Calculated properties

Task: estimate the HSE06 result for BaPdRuO6 (P312).
Answer: theoretical band gap 0.78 eV